amorphous HfO2 with 6.7 OH per 100 Å² of surface, reaction [C2H3O2]* + HfCp(OMe)3 → OMe* + [C2H3O2]Hf(C5H5)(OMe)2* (HfCp(OMe)3 = (cyclopentadienyl)trimethoxohafnium) at a full inhibitor layer of acetic acid (bound by AcOH + OH* → C2H3O2* + H2O; 6.7 per nm²), less one molecule per cell,, 1.19 nm² of surface per supercell
functional: r²SCAN+rVV10
remark: not checked against measurements; one patch of a glass that a learned potential made
ΔE_r for forming the adsorbed products from the non-interacting reactants: -1.52 eV

clean TiN(100), reaction Ru(tmm)(CO)3 → Ru(tmm)(CO)2* + CO* (Ru(tmm)(CO)3 = tricarbonyl(trimethylenemethane)ruthenium) at a full inhibitor layer of dichlorodimethylsilane (bound by SiMe2Cl2 → SiC2H6Cl* + Cl*; 1.7 per nm²), less one molecule per cell,, 1.78 nm² of surface per supercell
functional: r²SCAN+rVV10
remark: not checked against measurements
ΔE_r for forming the adsorbed products from the non-interacting reactants: -0.29 eV

methylated amorphous SiO2 (a model of SiOCH), with 2.8 Si-CH3 and 1.4 OH per nm², reaction O-H* + Cu(dmap)2 → O-Cu(dmap)* + Hdmap (Cu(dmap)2 = bis(1-dimethylamino-2-propoxo)copper), 1.45 nm² cell
functional: ωB97M-V//r²SCAN+rVV10
remark: not checked against measurements; one patch of a glass that a learned potential made; the slab may have a lower form
ΔE_r for forming the adsorbed products from the non-interacting reactants: -1.31 eV
ΔE_r for non-interacting reactants going to non-interacting products: -0.08 eV
energy cost of desorbing the volatile by-product: 1.23 eV

clean (111) surface of copper, reaction Hf(MeCp)2Me2 → Hf(MeCp)2Me* + Me* (Hf(MeCp)2Me2 = dimethylbis(methylcyclopentadienyl)hafnium) at a full inhibitor layer of butanethiol (bound by BuSH → C4H9S* + ½ H2; 6.1 per nm²), 1.48 nm² of surface per supercell
functional: optB88-vdW//r²SCAN+rVV10
remark: not checked against measurements; a product has no bond to the surface, and might desorb; a surface atom is drawn up, over an unknown barrier
ΔE_r for forming the adsorbed products from the non-interacting reactants: 1.60 eV